When HI adsorbate on Ru(0001) predosed with 1.3 hfac per square nanometre (1.59 nm² cell, hfac: hexafluoroacetylacetonate) is calculated with rev-vdW-DF2, the net Bader charge of the adsorbate is 0.20 e, the ΔΦ (after minus before adsorption) is -0.32 eV and the highest harmonic vibrational frequency of the adsorbate is 1824 1/cm.
When CO on O/Rh(111) at an O precoverage of 11.9 atoms/nm² (surface cell area 1.01 nm²) is calculated with rev-vdW-DF2, the net Bader charge of the adsorbate is 0.00 e, the ΔΦ (after minus before adsorption) is -0.13 eV and the highest harmonic vibrational frequency of the adsorbate is 2040 1/cm.